Computed values

the Σ7 (0001) twist grain boundary in hcp Ti was studied in r²SCAN (remark: not checked against measurements; r2SCAN puts another bulk phase lower), where its W_sep equals 3.56 J m-2.